Simulation summary

AlGaAs2 (001) with a Ni3Ge overlayer by DFT-r2SCAN -> γ_int 1.05 J m⁻²
Ti on Cd2SeTe(001) by DFT-r2SCAN -> γ_int -0.76 J m⁻²
NiAl on diamond(111) by DFT-r2SCAN -> γ_int 3.88 J m⁻²
Si (100) with a Ni2Si overlayer by DFT-r2SCAN -> γ_int 1.13 J m⁻²
ZnO (0001) with a HfH2 overlayer by DFT-r2SCAN -> γ_int -5.45 J m⁻²
c-BN (110) with a Ta3Au overlayer by DFT-r2SCAN -> γ_int 3.61 J m⁻²
PdGa on Ge(001) by DFT-r2SCAN -> γ_int 0.86 J m⁻²
3C-SiC (110) with a Pt3Zn overlayer by DFT-r2SCAN -> γ_int 0.37 J m⁻²
Ge (111) with a Gd5Si3 overlayer by DFT-r2SCAN -> γ_int -0.65 J m⁻²
Ge (100) with a SrGe overlayer by DFT-r2SCAN -> γ_int 0.33 J m⁻²
Si (110) with a ZrNi overlayer by DFT-r2SCAN -> γ_int -0.27 J m⁻²
Nb3Pb on 6H-SiC(0001) by DFT-r2SCAN -> γ_int 1.54 J m⁻²
TaSi2 on Si(111), with segregated La by DFT-r2SCAN -> γ_int 1.32 J m⁻²
GaN (0001) with a VNi2Ga overlayer by DFT-r2SCAN -> γ_int 1.61 J m⁻²
AlGaN2 (000-1) with a PdBi2 overlayer by DFT-r2SCAN -> γ_int 2.12 J m⁻²
Si (100) with a ZrSi overlayer, with segregated Te by DFT-r2SCAN -> γ_int 1.54 J m⁻²